Simulation summary

HSE06 gives the lanthanum–niobium complex (LaZr–NbZr) in m-O<sub>2</sub>Zr (charge +1, spin 1/2, about C1 symmetry, nucleus: Zr with 7 O at 2.03 to 2.32 Å, 2.23 Å from the atom with the most spin) (remark: a lower, rearranged state exists; the isotropic part is numerically unsure by about 3 MHz; the isotropic part lacks core polarization) a principal ⁹¹Zr hyperfine value (smallest in size) of -1.44 MHz, a principal ⁹¹Zr hyperfine value (middle in size) of -1.49 MHz and a principal ⁹¹Zr hyperfine value (largest in size) of -11.4 MHz.
r2SCAN on r2SCAN+rVV10 geometries predicts that a Cl atom (in Cl4W; bonded to W) of reacted WCl5 (split into Cl4W (on Ni and Si) and Cl (on Si)) on bare (010) surface of NiSi (space group Pnma, b < a and b < c) (coverage 0.89 per nm²) (remark: the thin slab distorts; the surface is metastable, as it has a lower form; other products may be lower) has a Bader charge of Cl (ground state) of -0.51 e.
r2SCAN gives an O atom (bonded to 3 In and 1 Zn; 2.93 Å from the defect) at interstitial H (charge +1; as a hydroxyl; nearest metals Zn at 2.3 Å, Zn at 2.4 Å, In at 2.5 Å, Zn at 2.5 Å and Zn at 2.6 Å) in amorphous In-Zn oxide (In:Zn = 1:2) (remark: not checked against measurements; a learned potential made the glass; without the cell's charged background, about 0.2 eV higher per unit of positive charge; with the core hole its sign may differ) an initial-state O 1s binding-energy shift (relative to its element's mean in the defect-free film) of -0.03 eV and an initial-state O 1s binding-energy shift (relative to the same atom without the defect) of 0.14 eV.
LAK with a full core hole on r2SCAN geometries gives an O atom (neighbours Ga at 1.86 Å (which has 4 O), In at 2.03 Å (5 O), In at 2.10 Å (6 O)) in amorphous oxide with a metal composition of In:Ga:Zn = 10:1:1 (defect-free, quenched sample 7, 1 eV broadening, energy scale calibrated to ZnO's measured peak) (remark: such values missed their lab check; a learned potential made the glass) an onset of the O K-edge absorption (where the cross-section reaches 0.25 Mb) of 531.60 eV, a centroid of the O K-edge absorption (over 528 to 548 eV) of 538.49 eV, a peak energy of the O K-edge absorption (1st of 2 peaks) of 533.5 eV and a peak energy of the O K-edge absorption (2nd of 2 peaks) of 538.7 eV.
rev-vdW-DF2 predicts that AlH(CH3)2 adsorbed on Al-terminated θ-CuAl2(001) precovered with 2.2 hfac per nm² (1.83 nm² cell, hfac: hexafluoroacetylacetonate) (remark: this method missed its lab check on clean surfaces; the layer rearranges into a lower form than its reference; the search may have missed a lower arrangement of the layer; the clean surface's cell may differ in width) has a change in adsorption energy from the clean surface (positive if weaker) of 0.09 eV.
transition-state theory with Eckart tunneling on ωB97M-V//ωB97X-D3(BJ) gives the ligand exchange Ti(N(CH<sub>3</sub>)<sub>2</sub>)4 + SiH<sub>2</sub>I<sub>2</sub> → Ti(N(CH<sub>3</sub>)<sub>2</sub>)3I + SiH<sub>2</sub>IN(CH<sub>3</sub>)<sub>2</sub> in the gas phase (remark: not checked against measurements; part of the path wasn't followed, so the barrier may be higher; overstated, as the saddle lies below the reactants) a log10 of the reaction probability per collision (100 °C, high-pressure limit) of -7.1, a log10 of the reaction probability per collision (200 °C, high-pressure limit) of -7.2, a log10 of the reaction probability per collision (300 °C, high-pressure limit) of -7.3 and a log10 of the reaction probability per collision (400 °C, high-pressure limit) of -7.3.
PBEsol gives an N-terminated rock-salt TaN(111) barrier layer of 7 atomic planes between bcc W(110) leads (listed from the bottom up, matched at 6:5:6 surface cells, strained by up to 1.3%, each crystal's close-packed rows turned from the last one's by 19° then 19°) (remark: the same calculation in r2SCAN missed its lab check; an idealized interface) a work of adhesion (between the lower W and the TaN) of 3.18 J/m².
r2SCAN gives substitutional Cu on an Mo site at the coincidence interface between tetragonal MoSi<sub>2</sub>(110) and Ti(0001) (one solute atom per 0.71 nm², matched at 4:9 surface cells, rotated by 0.1°, Ti strained by 2.8% and 2.5%) (remark: this method missed its lab check; an idealized interface, with no sites tried inside the Ti; the conductor would break within itself first) a Rice-Wang change in the work of separation per solute atom (negative if embrittling) (solute on the MoSi2 fracture surface) of -0.42 eV and a change in the work of separation per area (solute on the MoSi2 fracture surface) of -0.10 J/m².
G0W0@ωB97X-D3(BJ)//ωB97X-D3(BJ) gives gaseous Pt(CO)2(NMe3) (name: dicarbonyl(trimethylamine)platinum) (remark: not checked against measurements) a binding energy of occupied level 1 (counted from the highest, with levels of like energy grouped) of 8.0 eV, a binding energy of occupied level 2 (counted from the highest, with levels of like energy grouped) of 8.2 eV, a binding energy of occupied level 3 (counted from the highest, with levels of like energy grouped) of 8.6 eV, a binding energy of occupied level 4 (counted from the highest, with levels of like energy grouped) of 8.9 eV, a binding energy of occupied level 5 (counted from the highest, with levels of like energy grouped) of 9.7 eV and a binding energy of occupied level 6 (counted from the highest, with levels of like energy grouped) of 11.4 eV.
HSE06 on r2SCAN+rVV10 geometries gives La-substituted BaZrO<sub>3</sub> perovskite (2 La replacing Ba, 1 Ba vacancy, 8-f.u. cell) (lowest arrangement found, stress-free, space group Pm) (remark: not checked against measurements) a theoretical band gap of 5.08 eV.
binary-encounter-Bethe (BEB) theory on Hartree-Fock orbitals with an ωB97M-V threshold predicts that gaseous TaH2F (name: fluorodihydridotantalum) (remark: not checked against measurements) has a total electron-impact ionization cross section at 10 eV of 0.212 Å², a total electron-impact ionization cross section at 12 eV of 0.581 Å² and a total electron-impact ionization cross section at 15 eV of 1.58 Å².
r2SCAN+rVV10 predicts that an isolated slab with 6 metal-atom layers built from bulk P42/nmc ZrO<sub>2</sub> in the (101) orientation (indexed on a 3.6 × 3.6 × 5.2 Å cell, 1×2 cell, bare, doped with 1 Si for Zr per 91 Å² cell, dopants in the second cation layer) (remark: this method missed its lab check) has a segregation energy from the film's middle (negative if favorable) of -0.226 eV per Si.
r2SCAN+rVV10 gives the band of the skeletal bend at C bonded to O and Ru (mixed with the symmetric Ru-C stretch of C bonded to O and Ru; skeletal bend at Ru bonded to six C and O; the 2nd highest in wavenumber of 3 such; one mode per cell) at the reacting site after the step Ru(chd)(CO)3 → Ru(chd)(CO)2* + CO (chd = 1,3-cyclohexadiene) on α-cristobalite SiO<sub>2</sub>(101) slab bearing 4.9 single silanols (≡Si-OH) per square nanometer of surface (1.6 nm² cell) (remark: the product may have lower forms) a share of the named motion in the band of 39 %.
r2SCAN gives a Ga atom (neighbours O at 1.84, 1.85, 1.85 and 1.88 Å; nearest metal In at 3.06 Å) in amorphous oxide with a metal composition of In:Ga:Zn = 4:1:1 (defect-free, quenched sample 7) (remark: not checked against measurements; a learned potential made the glass) an initial-state Ga 1s binding-energy shift (relative to its element's mean in the defect-free film) of 0.13 eV.
optB86b-vdW on r2SCAN geometries predicts that vacancy-assisted osmium migration in CTi (Fm-3m, #225) (on Ti's site, paired with a vacancy of Ti, rich limits set by the pure elements or spontaneous vacancies, ignoring other compounds) (remark: the same calculation in r2SCAN missed its lab check; a lower path may be missing; diffusion in real samples may be far faster) has an activation energy of diffusion with equilibrium vacancies (Ti-rich) of 10.82 eV and an activation energy of diffusion with equilibrium vacancies (C-rich) of 9.96 eV.
PBEsol on HSE06 geometries gives an O vacancy (charge 0; 0.1 Å into the amorphous SiO2 from the SiO2/Hf0.5Zr0.5O2 interface nearest the channel's lower face; nearest its centre are Hf at 1.9 Å, Zr at 2.0 Å and O at 2.3 Å) in a stack of Hf<sub>0.5</sub>Zr<sub>0.5</sub>O<sub>2</sub> on SiO<sub>2</sub>/Si(001) (remark: atoms' shifts narrowly missed their lab check; one small model of the interface) an initial-state Hf 4f binding-energy shift caused by the defect (one atom 1.9 Å from the defect's centre) of -0.48 eV, an initial-state Zr 3d binding-energy shift caused by the defect (one atom 2.0 Å from the defect's centre) of -0.37 eV, an initial-state O 1s binding-energy shift caused by the defect (one atom 2.3 Å from the defect's centre) of 0.19 eV, an initial-state Hf 4f binding-energy shift caused by the defect (one atom 2.3 Å from the defect's centre) of 0.06 eV, an initial-state O 1s binding-energy shift caused by the defect (mean over 3 atoms 2.7 Å from the defect's centre) of 0.04 eV and an initial-state O 1s binding-energy shift caused by the defect (one atom 2.8 Å from the defect's centre, the lower in value of 2 sorts there) of 0.00 eV.
RPBE predicts that AlN (F-43m, #216) (in shear on (111) along [1-10], other stresses relaxed) (remark: the same calculation in r2SCAN missed its lab check) has an ideal shear strength (first peak of the true stress) of 13.7 GPa.
r2SCAN + one-dimensional multiphonon theory with HSE06 coupling predicts that a silicon-on-hafnium substitution (SiHf) in ordered Hf<sub>0.5</sub>Zr<sub>0.5</sub>O<sub>2</sub> (Pc, #7) (net spin 1 μB at charge -1 and 0 μB at charge -2) (remark: a lower electronic state was found; such values missed their lab check badly, and real capture can be far faster) has a direct multiphonon capture cross-section at 300 K (electron capture at charge -1) of 6.9e-19 cm².
r2SCAN gives an O atom (bonded to 1 Ga and 2 Zn; 3.33 Å from the defect) at an O vacancy (charge 0; the missing O was bonded to 2 Ga and 1 Zn; nearest metals Ga at 1.4 Å, Ga at 1.7 Å, Zn at 2.1 Å, Ga at 3.5 Å and Ga at 3.8 Å) in amorphous oxide of Ga and Zn in the atomic ratio 2:1 (remark: not checked against measurements; a learned potential made the glass; with the core hole its sign may differ) an initial-state O 1s binding-energy shift (relative to its element's mean in the defect-free film) of -0.22 eV and an initial-state O 1s binding-energy shift (relative to the same atom without the defect) of 0.03 eV.
PBE0-D3(BJ)//ωB97X-D3(BJ) gives the gas-phase protolysis Ta(N(CH3)2)5 + N2H4 → Ta(N(CH3)2)4(NH2NH) + HN(CH3)2 (remark: the same calculation in ωB97M-V missed its lab check on transition metals' reaction enthalpies) a reaction enthalpy at 298 K of -20.5 kJ/mol.
HSE06 gives the tin–vacancy complex (SnIn–VIn) in bixbyite In<sub>2</sub>O<sub>3</sub> (in its lowest form at each charge) (remark: not checked against measurements) a change in formation energy at a hydrostatic volume change of -1.5% (charge -2, Fermi level at the valence band top) of 57 meV, a change in formation energy at a hydrostatic volume change of +1.5% (charge -2, Fermi level at the valence band top) of -72 meV, a change in formation energy at -2% biaxial strain in the (001) plane in the most favourable orientation (charge -2, Fermi level at the valence band top) of -81 meV, a change in formation energy at +2% biaxial strain in the (001) plane in the most favourable orientation (charge -2, Fermi level at the valence band top) of -228 meV, a change in formation energy at -1% strain under uniaxial stress along [110] in the most favourable orientation (charge -2, Fermi level at the valence band top) of -35 meV and a change in formation energy at +1% strain under uniaxial stress along [110] in the most favourable orientation (charge -2, Fermi level at the valence band top) of -61 meV.
LC-ωPBE-D3(BJ)/SMD//B3LYP-D4 predicts that the aqueous cleavage of the Ge-O bond of Ge(GeH3)3-OGeH3 (a cluster model of germanium's native oxide) by H2O2 (keeping its O-O bond) (3 further explicit waters, etchant at 1 mol/L, direct path with no adduct) (remark: this method missed its lab check; the change with temperature is unreliable; rough, as its top isn't a saddle) has a log10 of the Eyring rate per bond in s⁻¹ (80 °C, 1 mol/L of etchant) of -4.8.
PBEsol + Landauer transport gives Mn solute at the bcc Mo Σ3 (110) twist boundary (substituting for Mo, 2.37 solute atoms per nm²) (remark: the same calculation in r2SCAN missed its lab check on pure metals' clean boundaries; the functionals differ widely on the added resistance; what a magnetic solute adds depends strongly on the functional; the functionals differ on the solute's moment; may not be converged) a specific resistance added to the clean boundary's of 0.085 fΩ m², a specific resistance of 0.826 fΩ m², a mean electron reflection probability of 49.7 % and a Landauer conductance per area of 0.6021 ×10¹⁵ S/m².
r2SCAN gives an O atom (bonded to 1 In and 3 Zn; 3.19 Å from the defect) at an O vacancy (charge +2; the missing O was bonded to 1 In and 3 Zn; nearest metals Zn at 2.2 Å, Zn at 2.2 Å, In at 2.6 Å, Zn at 2.6 Å and Zn at 3.5 Å) in amorphous oxide of In and Zn in the atomic ratio 1:3 (remark: such values missed their lab check; a learned potential made the glass) a quadrupole coupling C_Q of ¹⁷O of -3.49 MHz and a field-gradient asymmetry η of 0.13.
r2SCAN+rVV10//rev-vdW-DF2 gives SiH<sub>3</sub>SiHSiH<sub>3</sub> on CoSi(100) with mixed Co/Si termination and a Me-amd precoverage of 3.2 per nm² (1.56 nm² cell, Me-amd: N,N'-dimethylacetamidinate) (remark: the same calculation in rev-vdW-DF2 missed its lab check on clean surfaces; the layer has a lower arrangement that the search missed; the slab's lower magnetic state isn't used; the clean surface's cell may differ in width) a change in adsorption energy from the clean surface (positive if weaker) of 3.90 eV.
r2SCAN+rVV10 gives a surface O atom (bonded to 2 Hf, and to Ge of the adsorbate; 0.1 Å above the adsorbate-free surface's top heavy atom) beside reacted GeCl4 (split into Cl3Ge (on Hf and O) and Cl (on Hf)) on pristine (-111) facet of m-HfO<sub>2</sub> (coverage 0.76 per nm²) (remark: other products may be lower) a shortest bond length O-Hf of 2.18 Å, a longest bond length O-Hf of 2.26 Å and a bond length O-Ge (to the adsorbate) of 1.72 Å.
B3LYP-D4/C-PCM predicts that intermediate 2 of the aqueous Si(OH)<sub>2</sub>F-OSiH<sub>3</sub> + HF reaction (Si-O bond breaking, cluster model of SiO<sub>2</sub>) (6 further explicit waters, etchant at 1 mol/L, associative path; at this point: adduct) has a Si-O distance (bond to the leaving group) of 1.934 Å.
r2SCAN+rVV10 predicts that the reaction C=C + HCl → C(Cl)-CH of one molecule with one C=C bond in amorphous hydrogenated carbon (a-C:H) containing 36 at.% hydrogen (C<sub>96</sub>H<sub>54</sub> model) (at one 1.34 Å bond picked for a low transition state, with the attacked C bonded to 3 C, and the double bond's other C to 1 H and 2 C at angles of 119° and 126° to the bond, at the transition state) (remark: the glass is a bond-switching model) has a Bader charge of the attacked C of 0.00 e, a Bader charge of the double bond's other C of -0.09 e, a Bader charge of the molecule's Cl of -0.69 e and a Bader charge of the transferred H of 0.20 e.
r2SCAN molecular dynamics predicts that the recoil ejection of H from the surface of hydrogen-terminated Si<sub>0.5</sub>Ge<sub>0.5</sub> (100)-(2×1) with singly capped dimer atoms, modified by adding 4.9 × 10¹⁴ cm⁻² of HF (kick along the outward normal to the H atom, which has 1 H-Ge bond to the surface and lies 0.91 Å below the highest atom, 1.22 nm² cell at 0 K, one trajectory after a recoil of 3.967 eV) has a kinetic energy of the H along the normal (at 2 fs) of 3.33 eV, a kinetic energy of the H along the normal (at 4.31 fs) of 2.06 eV, a kinetic energy of the H along the normal (at 7.27 fs) of 0.99 eV, a kinetic energy of the H along the normal (at 11.77 fs) of 0.47 eV and a kinetic energy of the H along the normal (at 17.25 fs) of 0.27 eV.
transition-state theory on RPBE predicts that Sn/Ni(100), single adatom at a close-packed step (remark: the same calculation in r2SCAN+rVV10 missed its lab check on barriers) has a rate per path of descending the step by a hop (25 °C) of 0.71 s⁻¹, a rate per path of descending the step by a hop (100 °C) of 230 s⁻¹, a rate per path of descending the step by a hop (250 °C) of 160000 s⁻¹ and a rate per path of descending the step by a hop (400 °C) of 6.1e+06 s⁻¹.
B2GP-PLYP-D3(BJ)//ωB97X-D3(BJ) predicts that the gas-phase dissociative ionization e⁻ + GeCl(NMe2) → GeCl + NMe2⁺ (rearranged) + 2 e⁻ (remark: not checked against measurements) has a thermochemical threshold energy at 0 K of 9.14 eV.
HSE06 on r2SCAN+rVV10 geometries gives wurtzite ZnO with Cd on 25% of the cation sites ((0001) film at -3% biaxial strain, one quasi-random Zn36Cd12O48 cell) (remark: this method missed its lab check) a theoretical band gap (counting any defect levels) of 1.94 eV.